Calculated properties

We ran DFT-HSE06 on the S 2p3/2 XPS peak of PbS [Cmcm] and found that its binding energy with respect to the top of the valence band is 159.88 eV.

When the Si 2p3/2 core level of orthorhombic SiSe2 [Ibam] is calculated with DFT-HSE06, the binding energy with respect to the top of the valence band is 100.28 eV.

When the O 1s XPS peak of MgO (reference: IrO2, in space group 136) is calculated with DFT-r2SCAN, the binding energy with respect to the top of the valence band is 528.31 eV, the binding energy shift ΔE$_{B}$ is -1.69 eV, the initial-state component of the XPS chemical shift is -4.25 eV and the final-state contribution to the CLS is 2.56 eV.

When the N 1s XPS peak of LaCN$_{2}$F [Cmcm] (reference: TiN, in space group 225) is calculated with DFT-r2SCAN, the binding energy with respect to the top of the valence band is 396.40 eV, the binding energy shift ΔE$_{B}$ is -0.77 eV, the initial-state component of the XPS chemical shift is -2.47 eV and the final-state contribution to the CLS is 1.71 eV.

We ran DFT-HSE06 on the C 1s core level of Sn2O(CO3) [P212121] and found that its binding energy with respect to the top of the valence band is 287.35 eV.

We ran DFT-r2SCAN on the Si 2p XPS peak of chalcopyrite MgSiP$_{2}$ [I$\bar{4}$2d] (reference: silicon, in space group 227) and found that its binding energy with respect to the top of the valence band is 99.58 eV, its binding energy shift ΔE$_{B}$ is 0.79 eV, its initial-state component of the XPS chemical shift is 0.52 eV and its final-state contribution to the CLS is 0.27 eV.

We ran DFT-HSE06 on the Se 3d5/2 core level of TlPt2Se3 [P-3m1] and found that its binding energy with respect to the top of the valence band is 53.37 eV.

We ran DFT-HSE06 on the O 1s core level of Bi2O2S [Pnnm] and found that its binding energy with respect to the top of the valence band is 527.68 eV.

We ran DFT-HSE06 on the Zn 2p3/2 XPS peak of Zn$_{2}$CdS$_{3}$ [Cc] and found that its binding energy with respect to the top of the valence band is 1017.81 eV.

When the W 4f XPS peak of triclinic W$_{2}$La$_{2}$O$_{9}$ (reference: tungsten, in space group 229) is calculated with DFT-r2SCAN, the binding energy with respect to the top of the valence band is 32.88 eV, the binding energy shift ΔE$_{B}$ is 1.48 eV, the initial-state component of the XPS chemical shift is -0.13 eV and the final-state contribution to the CLS is 1.61 eV.

We ran DFT-HSE06 on the Zn 2p3/2 core level of ZnWO4 [P2/c] and found that its binding energy with respect to the top of the valence band is 1015.92 eV.

We ran DFT-HSE06 on the Ge 3d5/2 XPS peak of hexagonal GeSb$_{4}$Te$_{7}$ [P$\bar{3}$m1] and found that its binding energy with respect to the top of the valence band is 29.50 eV.

When the P 2p3/2 XPS peak of CuTi$_{2}$P$_{3}$O$_{12}$ [R$\bar{3}$c] is calculated with DFT-HSE06, the binding energy with respect to the top of the valence band is 132.10 eV.

When the Te 3d core level of Fe2TeO6 [P42/mnm] (reference: NiTe2, in space group 164) is calculated with DFT-r2SCAN, the binding energy with respect to the top of the valence band is 575.22 eV, the binding energy shift ΔE$_{B}$ is 2.60 eV, the initial-state component of the XPS chemical shift is 1.17 eV and the final-state contribution to the CLS is 1.43 eV.

We ran r²SCAN+U on the O 1s XPS peak of inverse spinel Al$_{2}$NiO$_{4}$ [Imma] and found that its binding energy with respect to the top of the valence band is 529.51 eV.

When the W 4f XPS peak of scheelite-type WBaO$_{4}$ (reference: tungsten, in space group 229) is calculated with DFT-r2SCAN, the binding energy with respect to the top of the valence band is 32.24 eV, the binding energy shift ΔE$_{B}$ is 0.84 eV, the initial-state component of the XPS chemical shift is -1.29 eV and the final-state contribution to the CLS is 2.13 eV.

We ran DFT-r2SCAN on the Sb 3d XPS peak of pyrochlore AgSbO$_{3}$ (reference: antimony, in space group 166) and found that its binding energy with respect to the top of the valence band is 528.88 eV, its binding energy shift ΔE$_{B}$ is 0.68 eV, its initial-state component of the XPS chemical shift is -1.00 eV and its final-state contribution to the CLS is 1.68 eV.

We ran r²SCAN+U on the Sr 3d5/2 XPS peak of MoCoSr$_{2}$O$_{6}$ [C2/m] and found that its binding energy with respect to the top of the valence band is 132.42 eV.

When the Ba 3d5/2 XPS peak of ZnBaF$_{4}$ [Cmc2$_{1}$] is calculated with DFT-HSE06, the binding energy with respect to the top of the valence band is 772.46 eV.

When the Zn 2p3/2 XPS peak of chalcopyrite-type ZnGeP$_{2}$ is calculated with DFT-HSE06, the binding energy with respect to the top of the valence band is 1018.34 eV.

We ran DFT-r2SCAN on the Se 3d XPS peak of ordered ZnTe$_{0.5}$Se$_{0.5}$ [P$\bar{4}$m2] (reference: 2H-NbSe2, in space group 194) and found that its binding energy with respect to the top of the valence band is 53.79 eV, its binding energy shift ΔE$_{B}$ is 0.69 eV, its initial-state component of the XPS chemical shift is 0.02 eV and its final-state contribution to the CLS is 0.67 eV.

We ran DFT-HSE06 on the Si 2p3/2 XPS peak of dehydroxylated pyrophyllite (Al$_{2}$Si$_{4}$O$_{11}$) and found that its binding energy with respect to the top of the valence band is 100.31 eV.

We ran DFT-HSE06 on the Si 2p3/2 core level of 3C-SiC [F-43m] and found that its binding energy with respect to the top of the valence band is 98.77 eV.

We ran DFT-r2SCAN on the Ti 2p core level of rhombohedral BaTiO3 [R3m] (reference: titanium, in space group 194) and found that its binding energy with respect to the top of the valence band is 455.27 eV, its binding energy shift ΔE$_{B}$ is 1.47 eV, its initial-state component of the XPS chemical shift is -0.32 eV and its final-state contribution to the CLS is 1.79 eV.